r2SCAN+rVV10 run on HgAgCl₄ (P2₁/c, no. 14) finished: density = 4.99 g/cm³, energy above competing phases = 32 meV/atom, cohesive energy = 2.18 eV/atom, states at Fermi level = 0.32 per eV per atom
DFT-r2SCAN run on SrInO2(NO2) (P1) finished: density = 4.16 g/cm³, energy above competing phases = 187 meV/atom, cohesive energy = 4.46 eV/atom
r2SCAN+rVV10 run on CuHgCl4 (P21/c) finished: density = 5.13 g/cm³, energy above competing phases = 81 meV/atom, cohesive energy = 2.41 eV/atom
r2SCAN+rVV10 run on AlSbSiO₆ (P312, no. 149) finished: density = 5.56 g/cm³, energy above competing phases = 67 meV/atom, cohesive energy = 5.70 eV/atom
DFT-r2SCAN run on SrY2Se4 (P2/c) finished: density = 4.50 g/cm³, cohesive energy = 5.14 eV/atom [experiment: SrY2Se4 (CaFe2O4 type, Pnma): density 5 g/cm³ (X-ray density)]
r2SCAN+rVV10 run on AuO (C2/m, no. 12), nonmagnetic calculation finished: density = 11.86 g/cm³, cohesive energy = 3.41 eV/atom
optB86b-vdW run on AlZnMgYSe₅ (P3m1, no. 156) finished: density = 4.51 g/cm³
r2SCAN+U run on TiFe₂Ni₃O₈ (P2, no. 3) finished: density = 5.18 g/cm³
DFT-r2SCAN run on Ga₂Fe₂Ge₃ (C2/m, no. 12) finished: density = 6.23 g/cm³, energy above competing phases = 60 meV/atom, cohesive energy = 3.81 eV/atom, states at Fermi level = 0.34 per eV per atom
r2SCAN+rVV10 run on Cu3Zn2O5 (C2/m) finished: density = 6.79 g/cm³, energy above competing phases = 64 meV/atom, cohesive energy = 4.08 eV/atom
DFT-r2SCAN run on OsGaAl (Fdd2) finished: density = 11.42 g/cm³, energy above competing phases = 22 meV/atom, cohesive energy = 5.25 eV/atom
DFT-r2SCAN run on BaSc2Sn3 (P-1) finished: density = 5.48 g/cm³, energy above competing phases = 75 meV/atom, cohesive energy = 3.99 eV/atom, states at Fermi level = 0.48 per eV per atom
DFT-r2SCAN run on MgB₂C₄ (C2/c, no. 15) finished: density = 2.32 g/cm³, energy above competing phases = 42 meV/atom, cohesive energy = 6.48 eV/atom
r2SCAN+rVV10 run on BPF₆ (P3, no. 143) finished: density = 2.31 g/cm³, energy above competing phases = 25 meV/atom, cohesive energy = 4.65 eV/atom
DFT-r2SCAN run on Ga2Ge3N4 (P21) finished: density = 5.53 g/cm³, energy above competing phases = 65 meV/atom, cohesive energy = 4.34 eV/atom
r2SCAN+rVV10 run on GeSb₆I₂ (P-3m1, no. 164) finished: density = 5.82 g/cm³, energy above competing phases = 36 meV/atom, cohesive energy = 2.71 eV/atom, states at Fermi level = 0.07 per eV per atom